{"compound": "N on C's site near the interface of SiO2 on the polar faces of 4H-SiC", "system": "3.9 Å into the 4H-SiC from interface 1, the Si face, (0001), of 4H-SiC against SiO2", "method": "HSE06", "remark": "one site in one model; shallow levels aren't counted", "charge state stable throughout the bandgap of 4H-SiC [e]": 1}